formula	system	theory	greatest force pulling the O back [eV/Å]	rise of the O at the greatest force [Å]	angle of its flight from the normal (as the O comes clear) [degrees]	kinetic energy of its lateral motion (as the O comes clear) [eV]	kinetic energy of the slab (as the O comes clear) [eV]	largest displacement in the slab (as the O comes clear) [Å]
m-HfO₂(001) (bare, reconstructed)	recoil ejection of O from the surface, outward normal impulse on the oxygen atom, bound to the surface via 3 hafnium neighbors and recessed 1.59 Å from the highest atom, recoil energy 12.32 eV, one trajectory in a 1.06 nm² cell at 0 K	r²SCAN molecular dynamics	5.34	1.87	39	0.42	0.79	0.38
bare anatase TiO2(101)	recoil ejection of O from the surface, θ = 25° from the outward normal, φ random over open azimuths, highest atom O with 2 O-Ti surface bonds, ER = 9.531 eV, 1.16 nm² cell, T = 0 K, one trajectory	r²SCAN molecular dynamics	6.15	0.64	39	0.34	0.59	0.44